DFT results

* Ba3MnNb2O9 (P-3m1), (10-11) surface, ending in half a plane of MnO2 over BaO, from the bulk band edges: r2SCAN+U E_vac − E_VBM 4.1 eV